Simulation summary

RuRhNi2 (100) [No. 119], film 5.4 angstroms in thickness / BLYP / electronic density of states near the Fermi level (within about 0.2 eV) 1.718 states/eV per atom
Ti3Ge2 (100) [No. 127], film 6.7 angstroms in thickness / r²SCAN / electronic density of states near the Fermi level (within about 0.2 eV) 1.215 states/eV per atom
MgPd5Ag4 (110) [No. 123], film 6.7 angstroms in thickness / vdW-DF-C09 (remark: doubtful: the cells may differ in a second way, such as a distortion that only some of them made, so their differences needn't come from the stated change) / electronic density of states near the Fermi level (within about 0.2 eV) 0.290 states/eV per atom
FeCo4Pt (10-10) [No. 191], film 3.5 angstroms in thickness / PBEsol+SOC / electronic density of states near the Fermi level (within about 0.2 eV) 1.118 states/eV per atom / largest atomic spin magnetic moment 2.728 μB / largest orbital moment magnitude on any atom 0.088 μB
Sc7Co2Se2 (010) [No. 44], film 20.7 angstroms in thickness / HSE06 / electronic density of states near the Fermi level (within about 0.2 eV) 0.477 states/eV per atom
Ta4CN3 (11-20) [No. 187], film 7.4 angstroms in thickness / PBEsol / electronic density of states near the Fermi level (within about 0.2 eV) 0.535 states/eV per atom
UPdSn (10-10) [No. 194], film 17.0 angstroms in thickness / PBEsol / electronic density of states near the Fermi level (within about 0.2 eV) 1.532 states/eV per atom / degree of spin polarisation around EF 58.31 % / largest atomic spin magnetic moment 2.219 μB
RuCu2Al3 (110) [No. 123], film 12.8 angstroms in thickness / r2SCAN+rVV10 / electronic density of states near the Fermi level (within about 0.2 eV) 0.291 states/eV per atom
Hf3Rh2PdGaAl2 [Amm2], (010) surface, 18.6 Å film / HSE06 / electronic density of states near the Fermi level (within about 0.2 eV) 0.403 states/eV per atom
CrRuIrGa (110) [No. 216], film 4.2 angstroms in thickness / r²SCAN (remark: not the ground state; doubtful) / electronic density of states near the Fermi level (within about 0.2 eV) 0.636 states/eV per atom / degree of spin polarisation around EF 41.20 % / largest atomic spin magnetic moment 3.061 μB
BaPdGe2 (11-20) [No. 166], film 8.6 angstroms in thickness / PBEsol (remark: doubtful) / electronic density of states near the Fermi level (within about 0.2 eV) 0.608 states/eV per atom
Cu8Al, (100) film, ~8 Å thick ({110} of the parent cubic lattice), outermost Cu replaced by Co / SOGGA / electronic density of states near the Fermi level (within about 0.2 eV) 1.144 states/eV per atom / degree of spin polarisation around EF -69.02 % / largest atomic spin magnetic moment 1.725 μB
PtAg5 (10-10) [No. 189], film 4.3 angstroms in thickness / BEEF-vdW / electronic density of states near the Fermi level (within about 0.2 eV) 0.344 states/eV per atom
Ba8Sr6Ir (11-20) [No. 148], film 11.4 angstroms in thickness / r2SCAN+D3(BJ)-ATM / electronic density of states near the Fermi level (within about 0.2 eV) 1.203 states/eV per atom
HfTi2Al2 (100) [No. 127], film 14.7 angstroms in thickness / rVV10 / electronic density of states near the Fermi level (within about 0.2 eV) 1.156 states/eV per atom
HfTaSe2Te2 [No. 10], sheet, 1-layer slab / LDA / electronic density of states near the Fermi level (within about 0.2 eV) 0.484 states/eV per atom
TiNi4 [I4/m], (110) surface, 4.0 Å film / MS1 (remark: doubtful: the average over energy may be far from the value at the Fermi level itself, and can even change the other way) / electronic density of states near the Fermi level (within about 0.2 eV) 1.449 states/eV per atom
SrMgPdAg [No. 160] / PBEsol / electronic density of states near the Fermi level (within about 0.2 eV) 0.389 states/eV per atom / average Fermi velocity 7.178 10⁵ m/s / shear modulus (VRH average) 23.34 GPa / isotropic Young's modulus in the Voigt–Reuss–Hill (VRH) scheme 59.46 GPa / C11 93.22 GPa / C12 37.62 GPa
Ir2Ni (100) [No. 71], film 12.1 angstroms in thickness / rev-vdW-DF2 / electronic density of states near the Fermi level (within about 0.2 eV) 1.394 states/eV per atom
ordered Ta0.5Nb0.5Mo (110) [No. 123], film 4.5 angstroms in thickness / PBEsol / electronic density of states near the Fermi level (within about 0.2 eV) 1.417 states/eV per atom
HgSnBi2 (110) [No. 225], film 5.4 angstroms in thickness / WC (remark: doubtful) / electronic density of states near the Fermi level (within about 0.2 eV) 0.322 states/eV per atom
Zr3Rh2PdAl3 (10-10) [No. 189], film 6.2 angstroms in thickness / PBEsol / electronic density of states near the Fermi level (within about 0.2 eV) 0.982 states/eV per atom
YbNiAl [P-62m], (10-10) surface, 22.8 Å film / r2SCAN+rVV10 (remark: doubtful) / electronic density of states near the Fermi level (within about 0.2 eV) 1.533 states/eV per atom
IrCoGa2 (110) [No. 123], film 8.3 angstroms in thickness / HSE06 / electronic density of states near the Fermi level (within about 0.2 eV) 0.207 states/eV per atom / degree of spin polarisation around EF 18.32 % / largest atomic spin magnetic moment 1.861 μB
WCr2 (001) [No. 139], film 8.8 angstroms in thickness / SCAN+rVV10 / electronic density of states near the Fermi level (within about 0.2 eV) 0.771 states/eV per atom / degree of spin polarisation around EF 51.99 % / largest atomic spin magnetic moment 2.910 μB
Y2Pt4InAl (10-10) [No. 164], film 7.7 angstroms in thickness / PBEsol (remark: doubtful) / electronic density of states near the Fermi level (within about 0.2 eV) 0.486 states/eV per atom
Y5Bi4Te (110) [No. 87], film 13.9 angstroms in thickness / r²SCAN / electronic density of states near the Fermi level (within about 0.2 eV) 0.254 states/eV per atom
ZrIr (001) [No. 63], film 8.6 angstroms in thickness / HSE06 / electronic density of states near the Fermi level (within about 0.2 eV) 0.573 states/eV per atom
SrCa2Zn2Ga2 [R-3m] / LDA / electronic density of states near the Fermi level (within about 0.2 eV) 0.349 states/eV per atom
CuInSn (100) [No. 129], film 4.5 angstroms in thickness / N12 (remark: doubtful) / electronic density of states near the Fermi level (within about 0.2 eV) 0.349 states/eV per atom
ZrTi2Ni9 (0001) [No. 166], film 12.5 angstroms in thickness / r2SCAN+SOC / electronic density of states near the Fermi level (within about 0.2 eV) 0.612 states/eV per atom
InSnSb [No. 160] / LDA / electronic density of states near the Fermi level (within about 0.2 eV) 0.440 states/eV per atom